Calculated properties

zinc-blende boron nitride, $\mathrm{O_{N}}$–$\mathrm{S_{N}}$ complex, charge +1, spin 1/2, about Cs symmetry, nucleus: B with 4 N at 1.55 to 1.58 Å, 2.3 Å from the atom with the most spin, mean of 2 alike by PBEsol on HSE06 geometries (remark: this charge is never the stable one) -> isotropic ¹¹B hyperfine coupling a 10.8 MHz, axial ¹¹B hyperfine coupling b (A∥ = a + 2b) -0.88 MHz, quadrupole coupling eQVzz/h of ¹¹B -0.38 MHz, net spin on the atom (in its Voronoi cell) 0.022 electrons